Calculated properties

SiNCl (space group Pca2₁) was studied in r²SCAN with spin-orbit coupling, where its r²SCAN spin-splitting energy ΔE at the CBM equals 0.000 meV, its r²SCAN linear spin-splitting constant α_CBM equals 0.00 eV Å, its r2SCAN Rashba fraction of the CBM spin texture equals 0.00 % and its valley splitting at the valence band maximum (r2SCAN) equals 0.000 meV.